At the TASK level, an O vacancy with added H near the interface of amorphous Al2O3 on amorphous SiO2 (2.1 Å into the amorphous Al2O3 from interface 1) (remark: one site in one model; the defect moves or rebonds away from this site; includes a wider rearrangement of the stack; the same calculation in HSE06 missed its lab check) shows a thermodynamic charge-state transition energy (+1/-1) measured from the valence band top of amorphous Al2O3 of 4.05 eV.
According to HSE06+D3(BJ), the oxygen vacancy near the interface between amorphous Al2O3 and SnO(001) (a-Al2O3 side, 0.8 Å from interface 2, site with 2 Al nearest neighbors) (remark: one site in one model; one charge is only metastable; includes a wider rearrangement of the stack; not converged with the cell's size; a lower structure may be missing; this method missed its lab check) has a thermodynamic charge-state transition energy (+2/0) measured from the valence band top of amorphous Al2O3 of 3.34 eV and a trap level (+2/0) below EC of a-Al2O3 of 2.09 eV.